transition-state theory on r2SCAN+rVV10 predicts that the etch step (*Si)GeHCl2 → *SiH + GeCl2(g) (GeCl2 leaving) on Si(111) with a single hydrogen atom chemisorbed on each first-layer silicon atom (supercell cross-section 1.15 nm²) (remark: this method missed its lab check on barriers) has a common logarithm of the barrier-crossing rate coefficient in s⁻¹ at 25 °C of -13.4, a common logarithm of the barrier-crossing rate coefficient in s⁻¹ at 250 °C of -2.2 and a common logarithm of the barrier-crossing rate coefficient in s⁻¹ at 600 °C of 3.8.